First-principles data

crystal	space group	method	remark	result	lab value
Fm-3m CaSe(100) on P42/mnm TiO2(100)	-	r2SCAN+rVV10	-	W_sep 0.369 J m⁻²; minimum interfacial distance 2.42 angstrom; interfacial dipole energy -0.443 eV	-
cubic InTe(110) on monoclinic TlAsS2(001)	-	r2SCAN+rVV10 with HSE06 band edges	this method failed a lab check: a barrier's change between two metals on one substrate	n-type barrier height 0.540 eV; p-type barrier height 1.62 eV	-
I-42d ZnSnP2(100) on I-42m Cu2WS4(001)	-	r2SCAN+rVV10	-	W_sep 0.198 J m⁻²; minimum interfacial distance 3.34 angstrom; interfacial dipole energy 0.0780 eV	-
Pm-3m PdCu3(100) on R-3m LaCuO2(01-12)	-	r2SCAN+rVV10 with HSE06 band edges	this method failed a lab check: a barrier's change between two metals on one substrate	n-type barrier height 1.64 eV; p-type barrier height 2.18 eV	-
cubic BaNbO3(100) deposited on cubic InP(100), coincidence cell 2	-	r2SCAN+rVV10	this method failed a lab check: work of separation	W_sep 1.35 J m⁻²	-
Fd-3m C(110) on F-43m CdS(110)	-	r2SCAN+rVV10	-	minimum interfacial distance 1.85 angstrom	-
cubic BN(100) deposited on cubic SrO(100)	-	r2SCAN+rVV10	-	W_sep 3.77 J m⁻²; minimum interfacial distance 1.46 angstrom; interfacial dipole energy 4.60 eV	-
Pm-3m Na3OCl(100) on Cmc21 BaZnF4(010)	-	r2SCAN+rVV10	-	W_sep 0.882 J m⁻²; minimum interfacial distance 2.17 angstrom; interfacial dipole energy -1.29 eV	-
cubic PtAs2(100)/cubic SrTiO3(100) interface	-	r2SCAN+rVV10 with HSE06 band edges	-	valence band offset (PtAs2 relative to SrTiO3) 2.65 eV	-
cubic ZnSe(110)/cubic LaP(100) interface	-	r2SCAN+rVV10 with HSE06 band edges	-	valence band offset (ZnSe relative to LaP) -0.903 eV; conduction band offset (ZnSe relative to LaP) 1.36 eV	-
hexagonal Ta2AlC(0001) on hexagonal MoS2(0001)	-	r2SCAN+rVV10 with HSE06 band edges	this method failed a lab check: a barrier's change between two metals on one substrate	n-type barrier height 0.651 eV; p-type barrier height 0.795 eV	-
Ta3Ag on a ZrO2 substrate	-	r2SCAN with HSE06 band edges	a learned potential made the glass; doubtful	p-type barrier height 4.00 eV	-
cubic CdSe(110)/tetragonal ZnIn2Te4(100) interface, coincidence cell 2	-	r2SCAN+rVV10 with HSE06 band edges	-	valence band offset (CdSe relative to ZnIn2Te4) -0.617 eV; conduction band offset (CdSe relative to ZnIn2Te4) -0.673 eV	-
F-43m BN(110) on P-3m1 HfS2(0001)	-	r2SCAN+rVV10	-	W_sep 0.299 J m⁻²; minimum interfacial distance 3.22 angstrom; interfacial dipole energy -0.0733 eV	-
cubic Pd(111) deposited on monoclinic Ta2O5(100)	-	r2SCAN+rVV10	this method failed a lab check: work of separation	W_sep 1.24 J m⁻²	-
cubic PtP2(110) deposited on TiO2(112) [I41/amd]	-	r2SCAN+rVV10	-	W_sep 0.614 J m⁻²; minimum interfacial distance 1.63 angstrom; interfacial dipole energy -0.286 eV	-
Bi2GeO5	Cmc21	DFT-HSE06	-	calculated minimum direct band gap 3.86 eV; bandgap calculated with spin–orbit coupling (SOC) 3.48 eV	Bi2GeO5 (orthorhombic, Cmc21): optical gap = 3.35 eV (powder, nanostructure, from absorption edge near 370 nm, nanosheet microflowers, UV-vis diffuse reflectance)
monolayer Cu2WS4 stacked on monolayer WS2	-	r2SCAN+rVV10	-	binding energy between the layers 14.5 meV/Å²; interlayer spacing 3.32 angstrom; interface dipole potential step 0.00263 eV	-
cubic NbN(100) deposited on orthorhombic AlO2H(100), coincidence cell 2	-	r2SCAN+rVV10	-	minimum interfacial distance 1.51 angstrom; interfacial dipole energy 0.355 eV	-
orthorhombic RuB2(100) deposited on orthorhombic BaSi2O5(100)	-	r2SCAN+rVV10	-	minimum interfacial distance 2.31 angstrom; interfacial dipole energy 2.04 eV	-
tetragonal ZrO2(101)/trigonal PtS2(0001) interface	-	r2SCAN+rVV10 with HSE06 band edges	-	valence band offset (ZrO2 relative to PtS2) -1.94 eV; conduction band offset (ZrO2 relative to PtS2) 2.55 eV	-
cubic InTe(100) on tetragonal Sr3Ti2O7(001)	-	r2SCAN+rVV10 with HSE06 band edges	this method failed a lab check: a barrier's change between two metals on one substrate	n-type barrier height 1.31 eV; p-type barrier height 2.14 eV	-
SiC(110) [F-43m] deposited on orthorhombic LaLuO3(001)	-	r2SCAN+rVV10	-	W_sep 2.36 J m⁻²; minimum interfacial distance 1.67 angstrom; interfacial dipole energy 2.26 eV	-
Pm-3m ScAl3(100) on P42/mnm NiF2(100)	-	r2SCAN+rVV10	this method failed a lab check: work of separation	W_sep 1.39 J m⁻²	-